Simulation summary

At the r2SCAN+U level, Na2ZnBeF6 (space group Fm-3m) shows a theoretical density of 3.73 g/cm^3.
According to r2SCAN+rVV10, orthorhombic Li3CuS2 (lithium copper sulfide) (space group Ibam, orthorhombic) has a theoretical density of 2.60 g/cm^3, an energy relative to competing phases of 17 meV per atom and a cohesive energy per atom of 3.70 eV/atom.
According to r2SCAN, tetragonal AgZn2GaSe4 (silver zinc gallium selenide) (space group I-4, tetragonal) has a theoretical density of 5.45 g/cm^3, an energy relative to competing phases of 21 meV per atom and a cohesive energy per atom of 3.02 eV/atom.
At the r2SCAN+rVV10 level, monoclinic Zn3SiAs2Te2 (space group C2, monoclinic) shows a theoretical density of 5.31 g/cm^3, an energy relative to competing phases of 81 meV per atom and a cohesive energy per atom of 2.94 eV/atom.
According to r2SCAN, cubic LaRh3C (lanthanum rhodium carbide) (space group Pm-3m, cubic) has a theoretical density of 10.02 g/cm^3, an energy relative to competing phases of 39 meV per atom and an electronic density of states at the Fermi level N(EF) of 0.18 per eV per atom.
According to r2SCAN, β-Na2ThF6 has a theoretical density of 5.54 g/cm^3, an energy relative to competing phases of -34 meV per atom and a cohesive energy per atom of 5.32 eV/atom.
At the r2SCAN level, monoclinic Ca2Ti3O8 (calcium titanium oxide) (space group C2/m, monoclinic) shows a theoretical density of 3.65 g/cm^3, an energy relative to competing phases of 9 meV per atom and a cohesive energy per atom of 6.56 eV/atom.
At the r2SCAN level, Zr5Sn3O (space group P63/mcm) shows a theoretical density of 7.74 g/cm^3, an energy relative to competing phases of 13 meV per atom, a cohesive energy per atom of 5.71 eV/atom and an electronic density of states at the Fermi level N(EF) of 0.56 per eV per atom.